KMg2Cl5 (space group Cmcm, no. 63)
functional: r2SCAN
mean Bader basin volume V_Bader of K: 20.7 Å³
mean Bader basin volume V_Bader of Mg: 5.7 Å³
mean Bader basin volume V_Bader of Cl: 31.5 Å³

NiGa2O4 (space group P4122)
functional: r²SCAN+U
mean Bader basin volume V_Bader of Ni: 8.3 Å³
mean Bader basin volume V_Bader of Ga: 7.8 Å³
mean Bader basin volume V_Bader of O: 11.7 Å³

Th3Al2C2 (space group I4/mmm, no. 139)
functional: r2SCAN
mean Bader basin volume V_Bader of Th: 23.4 Å³
mean Bader basin volume V_Bader of Al: 21.4 Å³
mean Bader basin volume V_Bader of C: 17.2 Å³

CaSbO(AsO4) (space group P212121, no. 19)
functional: r2SCAN
mean Bader basin volume V_Bader of Ca: 12.9 Å³
mean Bader basin volume V_Bader of Sb: 19.2 Å³
mean Bader basin volume V_Bader of As: 7.6 Å³
mean Bader basin volume V_Bader of O: 15.9 Å³

Na2CuScF7 (space group Pnma)
functional: r²SCAN+U
mean Bader basin volume V_Bader of Na: 8.4 Å³
mean Bader basin volume V_Bader of Cu: 9.1 Å³
mean Bader basin volume V_Bader of Sc: 8.2 Å³
mean Bader basin volume V_Bader of F: 14.7 Å³

K3HoSi3O9 (space group Pmn21, no. 31)
functional: r2SCAN
mean Bader basin volume V_Bader of K: 20.5 Å³
mean Bader basin volume V_Bader of Ho: 13.1 Å³
mean Bader basin volume V_Bader of Si: 2.8 Å³
mean Bader basin volume V_Bader of O: 17.8 Å³

Ag8InAl2 (space group P-1, no. 2)
functional: r2SCAN
mean Bader basin volume V_Bader of Ag: 19.5 Å³
mean Bader basin volume V_Bader of In: 19.2 Å³
mean Bader basin volume V_Bader of Al: 10.1 Å³

Y2ScZnO (space group P4/mmm, no. 123)
functional: r2SCAN
mean Bader basin volume V_Bader of Y: 17.6 Å³
mean Bader basin volume V_Bader of Sc: 14.6 Å³
mean Bader basin volume V_Bader of Zn: 35.0 Å³
mean Bader basin volume V_Bader of O: 12.4 Å³

Ti3SBr7 (space group P3m1, no. 156)
functional: r²SCAN+U+rVV10
mean Bader basin volume V_Bader of Ti: 10.3 Å³
mean Bader basin volume V_Bader of S: 29.1 Å³
mean Bader basin volume V_Bader of Br: 33.3 Å³

NpAsP (space group P4/nmm)
functional: r2SCAN
mean Bader basin volume V_Bader of Np: 19.0 Å³
mean Bader basin volume V_Bader of As: 20.5 Å³
mean Bader basin volume V_Bader of P: 22.6 Å³

VNi2Ir (space group I-4m2, no. 119)
functional: r2SCAN
mean Bader basin volume V_Bader of V: 8.8 Å³
mean Bader basin volume V_Bader of Ni: 10.9 Å³
mean Bader basin volume V_Bader of Ir: 17.4 Å³

TlAgHgCl5 (space group C2/c)
functional: r²SCAN+rVV10
mean Bader basin volume V_Bader of Tl: 31.9 Å³
mean Bader basin volume V_Bader of Ag: 17.0 Å³
mean Bader basin volume V_Bader of Hg: 24.8 Å³
mean Bader basin volume V_Bader of Cl: 29.8 Å³

CrB-type YbSi
functional: r2SCAN
mean Bader basin volume V_Bader of Yb: 17.4 Å³
mean Bader basin volume V_Bader of Si: 26.1 Å³

KBiHgBr6 (space group P312, no. 149)
functional: r²SCAN+rVV10
mean Bader basin volume V_Bader of K: 22.2 Å³
mean Bader basin volume V_Bader of Bi: 22.1 Å³
mean Bader basin volume V_Bader of Hg: 21.1 Å³
mean Bader basin volume V_Bader of Br: 40.9 Å³

Ti3P2S8 (space group P-3m1)
functional: r²SCAN+rVV10
mean Bader basin volume V_Bader of Ti: 9.3 Å³
mean Bader basin volume V_Bader of P: 19.7 Å³
mean Bader basin volume V_Bader of S: 28.0 Å³

Sc8P4Se3 (space group C2/m, no. 12)
functional: r2SCAN
mean Bader basin volume V_Bader of Sc: 13.0 Å³
mean Bader basin volume V_Bader of P: 28.6 Å³
mean Bader basin volume V_Bader of Se: 28.9 Å³

Mg2CuAuBi2 (space group Pm, no. 6)
functional: r2SCAN
mean Bader basin volume V_Bader of Mg: 7.2 Å³
mean Bader basin volume V_Bader of Cu: 21.2 Å³
mean Bader basin volume V_Bader of Au: 32.1 Å³
mean Bader basin volume V_Bader of Bi: 35.2 Å³

Ti3FePt12 (space group P4/mmm, no. 123)
functional: r2SCAN
mean Bader basin volume V_Bader of Ti: 8.7 Å³
mean Bader basin volume V_Bader of Fe: 9.8 Å³
mean Bader basin volume V_Bader of Pt: 16.9 Å³

La3RuIn3Ge2 (space group P-62m)
functional: r2SCAN
mean Bader basin volume V_Bader of La: 23.5 Å³
mean Bader basin volume V_Bader of Ru: 23.7 Å³
mean Bader basin volume V_Bader of In: 23.5 Å³
mean Bader basin volume V_Bader of Ge: 28.9 Å³

Na3Ca3AlAs4 (space group P63mc, no. 186)
functional: r²SCAN+rVV10
mean Bader basin volume V_Bader of Na: 10.8 Å³
mean Bader basin volume V_Bader of Ca: 15.0 Å³
mean Bader basin volume V_Bader of Al: 7.0 Å³
mean Bader basin volume V_Bader of As: 46.6 Å³

AlNSBr3 (space group P21/c, no. 14)
functional: r²SCAN+rVV10
mean Bader basin volume V_Bader of Al: 5.0 Å³
mean Bader basin volume V_Bader of N: 14.5 Å³
mean Bader basin volume V_Bader of S: 19.6 Å³
mean Bader basin volume V_Bader of Br: 40.2 Å³

CsYP2Se5S2 (space group C2)
functional: r²SCAN+rVV10
mean Bader basin volume V_Bader of Cs: 39.1 Å³
mean Bader basin volume V_Bader of Y: 15.3 Å³
mean Bader basin volume V_Bader of P: 13.5 Å³
mean Bader basin volume V_Bader of Se: 35.0 Å³
mean Bader basin volume V_Bader of S: 33.9 Å³

Nb2Mn3Ir (space group P63/mmc, no. 194)
functional: r2SCAN
mean Bader basin volume V_Bader of Nb: 15.3 Å³
mean Bader basin volume V_Bader of Mn: 12.5 Å³
mean Bader basin volume V_Bader of Ir: 21.1 Å³

BaCu(CO3)F2 (space group P63/m)
functional: r²SCAN+U
mean Bader basin volume V_Bader of Ba: 22.7 Å³
mean Bader basin volume V_Bader of Cu: 9.2 Å³
mean Bader basin volume V_Bader of C: 2.8 Å³
mean Bader basin volume V_Bader of O: 12.5 Å³
mean Bader basin volume V_Bader of F: 13.5 Å³